DFT results

Formula, Space group, System, Method, Result
Ta4ZrFe5 intermetallic, P4/mmm, at 6 gigapascals, HSE06, computed E_g 0.00 eV
ordered Na0.5Li0.5BaNb2O6, I4/mmm, at 3 gigapascals, GGA-PBEsol, density of electronic states g(E) within roughly 0.4 eV on either side of the Fermi level 0.171 states/eV per atom